Computed values

Compound; Space group; Case; Theory; Remark; Result
hexagonal gallium nitride; -; fluorine–indium defect pair (F_N–In_Ga), in its lowest form at each charge; HSE06; not checked against measurements; "transition level above valence band (+2/0) 2.37 eV; pressure coefficient of the transition level's height above the valence band (+2/0) -6 meV/GPa; pressure coefficient of the transition level's depth below the conduction band (+2/0) 45 meV/GPa"
bulk LaCl3; P63/m; etch reaction LaCl3(s) + NH3(g) → LaCl2(NH2)(g) + HCl(g); r²SCAN+rVV10; -; overall reaction energy per atom removed 4.88 eV
α-cristobalite SiO2(101) at a hydroxyl coverage of 4.9 nm⁻² (one OH per silanol Si); -; "reaction Y-O-H* + LaCp3 → Y-O-La(C5H5)2* + CpH (next cycle's ligand exchange; following O-H* + YCp3 → O-Y(C5H5)2* + CpH and then O-Y(C5H5)2* + H2O → O-Y(C5H5)(OH)* + CpH and then O-Y(C5H5)(OH)* + H2O → O-Y(OH)2* + CpH; the grafted Y is bonded to three O and one OH of the surface), 1.63 nm² cell"; r²SCAN+rVV10; "not checked against measurements; a surface group had already gained or lost an atom, unlike in the equation; the starting fragment isn't quite the equation's"; "adsorption energy before reaction (negative if bound) -1.98 eV; reaction energy (from the separated reactants to the separated products) -0.24 eV; reaction energy (from the separated reactants to the separated products, at the best site found) -0.73 eV; reaction energy (from the separated reactants to the adsorbed products, before desorption) -1.02 eV; desorption energy of the gaseous product 0.78 eV"
clean Si-Co-Si trilayer-terminated CoSi2(111); -; "surface Co atom (bonded to 7 Si, and to C of the adsorbate; 0.5 Å below the adsorbate-free surface's top heavy atom) beside intact adsorbed Co2(CO)8, coverage 0.91 per nm²"; PBEsol ΔSCF on r²SCAN+rVV10 geometries; "its lab check passed, but had no case like this; its calibration, in a metal, may not carry over; at best metastable, as a reacted form is lower"; core-level Co 2p3/2 binding energy (from the Fermi level, calibrated to one measured line) 778.88 eV
MoO2Br2 + HBr → MoO(OH)Br3 (addition, gas phase); -; -; PW6B95-D3(BJ)//ωB97X-D3(BJ); "not checked against measurements; part of the path wasn't followed, so the barrier may be higher"; activation enthalpy at 298 K (from separated reactants, singlet path) 51.8 kJ/mol
gaseous B(OH)3; -; name: trihydroxyborane; binary-encounter-Bethe (BEB) theory on G0W0 levels//ωB97X-D3(BJ); not checked against measurements; "total electron-impact ionization cross section at 15 eV 0.360 Å²; total electron-impact ionization cross section at 20 eV 1.66 Å²; total electron-impact ionization cross section at 30 eV 3.99 Å²; total electron-impact ionization cross section at 50 eV 6.33 Å²; total electron-impact ionization cross section at 70 eV 7.16 Å²; total electron-impact ionization cross section at 100 eV 7.37 Å²"
reaction Ni(acac)2(g) + CH3OH(g) → Ni(s) + 2 Hacac(g) + HCHO(g); -; Hacac: acetylacetone (enol), acac: acetylacetonate; ωB97M-V with measured sublimation enthalpies; this method missed its lab check; reaction enthalpy at 298 K 0.38 eV
reaction IrF6* + B* → IrF5* + BF* on Ir(111) precovered with 21.3 B per nm²; -; 1.03 nm² cell; harmonic transition-state theory on rev-vdW-DF2; "this method missed its lab check on clean surfaces' barriers; the surface itself rearranges; an adsorbed state may be short-lived; the search may have missed a lower arrangement of the layer; the barrier may be too low, as DFT didn't follow the whole path; only an estimate, as no saddle converged; may be too fast, as any rise to the separated fragments isn't counted"; "log10 of the forward rate constant in s⁻¹ (200 °C, per site at unit coverages) 1.3; log10 of the forward rate constant in s⁻¹ (300 °C, per site at unit coverages) 3.2; log10 of the forward rate constant in s⁻¹ (400 °C, per site at unit coverages) 4.5"
amorphous Al2SiO5; -; reaction Al-O + H2 → Al-H + H-O of one molecule with one Al-O bond, lowest found in a search over such bonds; r²SCAN on r²SCAN+rVV10 geometries; "the same calculation in r2SCAN+rVV10 missed its lab check on reaction energies; a learned potential made the glass; the search is unsure in glasses with a metal; the attacked bond doesn't fully break"; reaction energy (from the free gas and the empty glass, negative if favourable) 0.37 eV
bixbyite In2O3; Ia-3; Al on In's site next to W on In's site, charge +3, on the In site with 6 O at 2.13 to 2.23 Å, atom: W with 6 O at 1.85 to 2.11 Å, part of the defect; HSE06 ΔSCF on r²SCAN geometries; such values missed their lab check, which had only other elements; core-level W 4f binding-energy shift (relative to W on In's site at charge +3) -0.14 eV
a single Al adatom on monolayer 1T-ZrS2; -; -; r²SCAN+rVV10; may depend on the cell and k-mesh; "distance to the nearest S atom (at its lowest site) 2.53 Å; height above the clean surface's outermost atom (at its lowest site) 1.48 Å; Bader charge (at its lowest site) 1.15 e; magnitude of its Hirshfeld spin moment (at its lowest site) 0.00 μB"
gas-phase formation of Mo(OH)3Cl2 and HCl from Mo(OH)2Cl3 and H2O by protonolysis; -; -; CCSD(T)//ωB97X-D3(BJ); "the same calculation in ωB97M-V missed its lab check on activation energies; its basis overbinds saddles with such heavy atoms, so the barrier is probably too low"; activation enthalpy at 298 K (from separated reactants, doublet path) 10.3 kJ/mol
the reactant complex of the gas-phase protolysis Al(CH3O)F2 + CH3OH → Al(CH3O)2F + HF; -; singlet; ωB97X-D3(BJ); -; "entropy at 298 K and 1 bar relative to the separated reactants -155.2 J/(mol K); total Hirshfeld charge on the first reactant's atoms -0.33 e"
gaseous NFCl2; -; name: dichlorofluoroamine; G0W0@ωB97X-D3(BJ)//ωB97X-D3(BJ); -; "binding energy of occupied level 7 (counted from the highest, with levels of like energy grouped) 17.7 eV; binding energy of occupied level 8 (counted from the highest, with levels of like energy grouped) 18.3 eV; binding energy of occupied level 9 (counted from the highest, with levels of like energy grouped) 18.8 eV"
perovskite SrTiO3 with 1 Bi for Sr and 1 Sc for Ti in 8 formula units; -; one quasi-random cell, stress-free, space group R3, pseudocubic axes a ≤ b ≤ c, single domain at 0 K and fixed strain; LDA; "the same calculation in r2SCAN+rVV10 missed its lab check; the cell is polar, so this may be a frozen ferroelectric's response; omits the quantum motion that keeps real SrTiO3 non-polar"; "lowest principal static permittivity 52.3; middle principal static permittivity 79.6; highest principal static permittivity 79.6"
amorphous Ga-Zn-O with Ga:Zn = 5:1; -; Ga atom (bonded to 4 O at 1.81 to 1.91 Å), defect-free, quenched sample 6; LAK on r²SCAN geometries; "such values missed their lab check; a learned potential made the glass"; quadrupole coupling C_Q of ⁷¹Ga 26.4 MHz
O vacancy with added H and F near the interface of monoclinic HfO2(001) on amorphous SiO2; -; 0.2 Å into the monoclinic HfO2 from interface 1; TASK; "one site in one model; the same calculation in HSE06 missed its lab check"; transition level above valence band of monoclinic HfO2 (0/-2) 5.02 eV
wurtzite aluminum nitride; -; hafnium–titanium defect pair (Hf_Al–Ti_Al), charge +1, spin 1/2, about Cs symmetry, nucleus: N with 2 Al at 1.88 Å, 1 Hf at 2.01 Å and 1 Ti at 2.08 Å, 2.08 Å from the atom with the most spin; HSE06; -; "principal ¹⁴N hyperfine value (smallest in size) -0.20 MHz; principal ¹⁴N hyperfine value (middle in size) -4.80 MHz; principal ¹⁴N hyperfine value (largest in size) -4.96 MHz; core-polarization part of the isotropic ¹⁴N hyperfine coupling -0.41 MHz"
heavily carbon-doped AlAs (F-43m, 1.4×10²¹ dopant atoms/cm³ on 6.25% of the aluminum sites); -; periodic array of neutral dopants, at the undoped r2SCAN lattice, no spin-orbit coupling; HSE06 on r²SCAN geometries; not checked against measurements; "calculated mean energy of the majority-spin impurity band in the gap (above the valence band edge) 1.36 eV; calculated bottom of the majority-spin impurity band in the gap (above the valence band edge) 1.00 eV; calculated top of the majority-spin impurity band in the gap (above the valence band edge) 1.46 eV; filling of the majority-spin impurity band in the gap 93 %; share on C of the majority-spin impurity band in the gap 23 %; share on C's neighbors of the majority-spin impurity band in the gap 41 %"
one Sn atom on free-standing monolayer 1H-MoSe2 with O in place of one Se of the upper face; -; -; HSE06+rVV10 on r²SCAN+rVV10 geometries; the same calculation in r2SCAN+rVV10 missed its lab check; "binding energy (at its deepest site, against the free atom, positive if bound) 1.45 eV; energy relative to the free atom (at the transition state for passing through) 2.35 eV; energy relative to an adatom on the pristine sheet (at its deepest site) -0.34 eV; energy relative to an adatom on the pristine sheet (at the transition state for passing through) 3.46 eV"
O vacancy holding one H in amorphous In-Ge oxide (In:Ge = 5:1); -; charge -1, with H bonded to In at 1.78 Å, In at 2.23 Å, and 2.72 Å from the nearest O; r²SCAN; "a learned potential made the glass; this method's wavenumbers just missed their lab check"; "highest harmonic wavenumber of H 1613 cm-1; Bader charge of H -0.47 e"
Ge replacing Si near the interface of Si4O5N2 on Si(001); -; 1.4 Å into the amorphous Si4O5N2 from interface 2, at a site bonded to 1 N + 3 O; HISS; "one site in one model; shallow levels aren't counted"; stable charge across the gap of Si 0.00 e
Br/Cu(111) with 18.2 Br atoms nm⁻² adsorbed on the originally clean surface; -; removal of one surface atom as CuBr(g), 0.66 nm² cell; rev-vdW-DF2//r²SCAN+rVV10; "not checked against measurements; a lower structure may exist; a rebuilt layer, which a real surface needn't reach; an upper bound; r2SCAN+rVV10's magnetism here may be an artefact"; removal energy (at the easiest site found, with any ligands taken from the surface) 1.85 eV
gaseous Mo(EtCp)2; -; -; r²SCAN-D4//ωB97X-D3(BJ); the singlet is spin-contaminated, so the true gap may be twice this; energy of the singlet relative to the triplet 33.1 kJ/mol